{"compound": "a-InGaZnO4 at a low density of 5.24 g/cm³", "system": "O atom (bonded to 2 In and 1 Ga; 3.04 Å from the defect) at an O vacancy with one H 3.9 Å away (charge -1; as H on metal; the missing O was bonded to 2 In and 1 Ga; the metals nearest to the vacant site are In at 1.6 Å, In at 2.0 Å, In at 2.9 Å, In at 3.5 Å and Ga at 3.5 Å)", "method": "LAK on r2SCAN geometries", "remark": "such values missed their lab check; a learned potential made the glass; metals trap two of the electrons, and in HSE06 such forms are almost never as stable as charge +1", "electric quadrupole coupling constant C_Q of the O-17 nucleus [MHz]": 3.41}
{"compound": "amorphous Ga-Zn mixed oxide with a molar Ga-to-Zn ratio of 1:1", "system": "O atom (bonded to 3 Ga; 3.59 Å from the defect) at interstitial H (charge -1; as H on metal; nearest metals Zn at 1.6 Å, Zn at 1.8 Å, Ga at 3.1 Å, Ga at 3.1 Å and Zn at 3.3 Å)", "method": "HSE06 on r2SCAN geometries", "remark": "such values missed their lab check; a learned potential made the glass; usually not the lowest form at this charge", "electric quadrupole coupling constant C_Q of the O-17 nucleus [MHz]": 5.35}
{"compound": "amorphous Ga-Zn mixed oxide with a molar Ga-to-Zn ratio of 1:2", "system": "O atom (bonded to 1 Ga and 2 Zn; 3.09 Å from the defect) at interstitial H (charge -1; as a hydroxyl; nearest metals Zn at 2.4 Å, Zn at 2.5 Å, Ga at 2.6 Å, Zn at 2.7 Å and Ga at 3.2 Å)", "method": "LAK on r2SCAN geometries", "remark": "such values missed their lab check; a learned potential made the glass; the structure isn't a minimum in HSE06; metals trap two of the electrons, and in HSE06 such forms are almost never as stable as charge +1; includes a lasting rearrangement of the glass", "electric quadrupole coupling constant C_Q of the O-17 nucleus [MHz]": 3.00}
{"compound": "amorphous In-Ga mixed oxide with a molar In-to-Ga ratio of 2:1", "system": "O atom (bonded to 2 In and 1 Ga; 2.38 Å from the defect) at interstitial H (charge -1; as a hydroxyl; nearest metals Ga at 2.4 Å, In at 2.7 Å, In at 2.8 Å, Ga at 2.8 Å and In at 3.0 Å)", "method": "LAK on r2SCAN geometries", "remark": "such values missed their lab check; a learned potential made the glass; it may ionize in a larger cell; metals trap two of the electrons, and in HSE06 such forms are almost never as stable as charge +1", "electric quadrupole coupling constant C_Q of the O-17 nucleus [MHz]": 3.65}
{"compound": "amorphous In-Ga oxide (In:Ga = 1:1)", "system": "O atom (bonded to 1 In and 2 Ga; 2.97 Å from the defect) at an O vacancy holding one H (charge +1; as H on metal; the missing O was bonded to 1 In and 2 Ga; nearest metals Ga at 1.6 Å, In at 2.1 Å, Ga at 2.1 Å, In at 3.5 Å and Ga at 3.7 Å)", "method": "LAK on r2SCAN geometries", "remark": "such values missed their lab check; a learned potential made the glass", "electric quadrupole coupling constant C_Q of the O-17 nucleus [MHz]": 5.05}
{"compound": "amorphous In-Zn mixed oxide with a molar In-to-Zn ratio of 1:2", "system": "O atom (bonded to 1 In and 3 Zn; 3.21 Å from the defect) at an O vacancy with one H 2.9 Å away (charge -1; as H on metal; the missing O was bonded to 1 In and 3 Zn; the metals nearest to the vacant site are Zn at 1.5 Å, Zn at 1.6 Å, Zn at 1.9 Å, In at 2.7 Å and In at 2.9 Å)", "method": "r²SCAN", "remark": "such values missed their lab check; a learned potential made the glass; metals trap two of the electrons, and in HSE06 such forms are almost never as stable as charge +1", "electric quadrupole coupling constant C_Q of the O-17 nucleus [MHz]": 2.54, "EFG asymmetry parameter η": 0.61}
{"compound": "amorphous In-Zn mixed oxide with a molar In-to-Zn ratio of 2:1", "system": "O atom (bonded to 2 In and 2 Zn at 1.93 to 2.32 Å), quenched, defect-free, sample ID 7", "method": "HSE06 on r2SCAN geometries", "remark": "such values missed their lab check; a learned potential made the glass", "electric quadrupole coupling constant C_Q of the O-17 nucleus [MHz]": -3.61}
{"compound": "amorphous In-Zn mixed oxide with a molar In-to-Zn ratio of 5:1", "system": "O atom (bonded to 4 In; 3.84 Å from the defect) at an O vacancy (charge +2; the missing O was bonded to 4 In; nearest metals In at 2.3 Å, In at 2.7 Å, In at 2.7 Å, In at 2.9 Å and In at 3.5 Å)", "method": "HSE06 on r2SCAN geometries", "remark": "such values missed their lab check; a learned potential made the glass; includes a lasting rearrangement of the glass", "electric quadrupole coupling constant C_Q of the O-17 nucleus [MHz]": 0.74}
{"compound": "amorphous multicomponent oxide with In, Ga and Zn cations in a mole ratio of 10:1:1", "system": "O atom (bonded to 3 In and 1 Ga; 3.59 Å from the defect) at interstitial H (charge -1; as a hydroxyl; nearest metals In at 2.7 Å, In at 2.8 Å, In at 2.8 Å, In at 3.0 Å and In at 3.0 Å)", "method": "LAK on r2SCAN geometries", "remark": "such values missed their lab check; a learned potential made the glass; metals trap two of the electrons, and in HSE06 such forms are almost never as stable as charge +1; includes a lasting rearrangement of the glass", "electric quadrupole coupling constant C_Q of the O-17 nucleus [MHz]": -1.44}
{"compound": "amorphous In-Ga-Zn oxide (In:Ga:Zn = 2:1:2)", "system": "O atom (bonded to 3 In and 1 Zn; 2.71 Å from the defect) at two interstitial H from a split H2 (charge 0; as one H on metal and a hydroxyl; the metals nearest to either H are In at 1.9 Å, Zn at 2.4 Å, Zn at 2.4 Å, Zn at 2.5 Å and Zn at 2.5 Å)", "method": "LAK on r2SCAN geometries", "remark": "such values missed their lab check; a learned potential made the glass", "electric quadrupole coupling constant C_Q of the O-17 nucleus [MHz]": 2.81}
{"compound": "amorphous Ga-Zn mixed oxide with a molar Ga-to-Zn ratio of 2:1", "system": "O atom (bonded to 3 Ga; 3.74 Å from the defect) at an O vacancy (charge 0; the missing O was bonded to 2 Ga and 1 Zn; nearest metals Ga at 1.6 Å, Zn at 1.8 Å, Ga at 2.3 Å, Ga at 2.5 Å and Zn at 3.4 Å)", "method": "r²SCAN", "remark": "such values missed their lab check; a learned potential made the glass", "electric quadrupole coupling constant C_Q of the O-17 nucleus [MHz]": 5.85, "EFG asymmetry parameter η": 0.30}
{"compound": "amorphous multicomponent oxide with In, Ga and Zn cations in a mole ratio of 3:2:1", "system": "O atom (bonded to 3 In and 1 Ga at 1.97 to 2.15 Å), quenched, defect-free, sample ID 3", "method": "r²SCAN", "remark": "such values missed their lab check; a learned potential made the glass; the sign means little, as η is near 1", "electric quadrupole coupling constant C_Q of the O-17 nucleus [MHz]": 0.75, "EFG asymmetry parameter η": 0.94}